r2SCAN predicts that SnSiO4 (P2) (+1.5% uniaxial strain along [100]) has an effective mass of electrons of 0.48 m₀.

PBEsol gives AuNiSe2 (gold nickel selenide) (Amm2) a crystallographic density D_x of 8.301 g/cm^3, a mean nearest-neighbour (NN) spacing of 2.387 angstrom, an a of 17.12 angstrom, a lattice parameter b of 3.909 angstrom, a c-axis lattice parameter of 7.420 angstrom and a ⟨d_NN⟩ (Ni site, 5-fold coordination) of 2.446 angstrom.

PBEsol predicts that KNb4O5F (P4/mmm) (+5.4% shear strain between [100] and [001]) has a density of states within about 0.4 eV of the Fermi energy of 0.240 states/eV per atom, an energy relative to the unstrained structure of 6.598 meV/atom and a shear stress of 3.035 GPa.

PBE predicts that SnSi7 (tin silicide) (Pm) has a calculated min. direct gap of 0.242 eV.

rVV10 predicts that InSbSe3 (R3m) (+0.75% biaxial strain in the (0001) plane) has a hole eff. mass (directional harmonic avg.) of 0.361 m₀, an energy relative to the unstrained structure of 0.807 meV/atom and a mean in-plane normal stress in the tension-positive convention of 0.626 GPa.

r²SCAN+D4 gives Tl2Te5 (I4/m) a mean atomic volume of 35.5 Å³ per atom.

vdW-DF-cx gives lanthanum hexaboride (LaB6) (Pm-3m) a density of states within about 0.2 eV of the Fermi energy of 0.128 states/eV per atom.

GW (G0W0 from PBE) gives α-quartz beryllium fluoride (+0.75% biaxial strain in the (0001) plane) a calculated min. direct gap of 13.14 eV.

PBE+U predicts that EuGa2Ge4 (europium gallium germanide) (Cmcm) has a mean atomic volume of 22.9 Å³ per atom.

PBE gives MnCoGa2 intermetallic (I4/mmm) (-0.75% uniaxial strain along [001]) a density of states within about 0.4 eV of the Fermi energy of 0.681 states/eV per atom and a max. atomic spin moment m_s of 2.632 Bohr magnetons.

PBEsol gives Cd2WMoO8 (cadmium tungsten molybdenum oxide) (P2) (+2.4% uniaxial strain along [001]) (remark: doubtful: the k-points may have missed a band edge, or a crossing of bands) an effective mass of electrons of 1.63 m₀.

r2SCAN predicts that CuIn2O4 (copper indium oxide) (Fd-3m) has a density of states within about 0.4 eV of the Fermi energy of 0.444 states/eV per atom, a near-E_F spin polarization of -96.55 % and a max. atomic spin moment m_s of 0.640 Bohr magnetons.

PET-OMat-S (machine-learned potential) predicts that BaSrHf2O6 (barium strontium hafnium oxide) (P4/mmm) (-2% biaxial strain in the (100) plane) has a mean atomic volume of 14.1 Å³ per atom.

PET-MAD-S 1.6 (machine-learned potential) predicts that InGa2BP4 (P3m1) (P3m1 order with 30% unlike pairs) has a mean atomic volume of 19.3 Å³ per atom.

GFN1-xTB (tight binding) predicts that Co2NiSi6 (cobalt nickel silicide) (I4/mmm) (+2% uniaxial strain along [100]) has a lowest Γ-point phonon frequency excluding acoustic modes (imaginary reported as negative) of -28.45 cm⁻¹.

PBE predicts that YFe6Al6 (Immm) has a mean atomic volume of 14.1 Å³ per atom.